Simulation summary

ωB97M-V with measured sublimation enthalpies predicts that the reaction Ru(cymene)(chd)(g) + CH3OH(g) + 33/2 O2(g) → Ru(s) + 17 CO2(g) + 13 H2(g) (chd: 1,3-cyclohexadiene, cymene: p-cymene) (remark: this method missed its lab check) has a reaction enthalpy at 298 K of -67.00 eV.
r2SCAN+rVV10 predicts that trimethylaluminium on clean GaP(110) (molecular adsorption, coverage 0.80 nm⁻²) has a q_ads (Bader, net) of 0.24 e and a vacuum energy level shift on adsorption of -0.32 eV.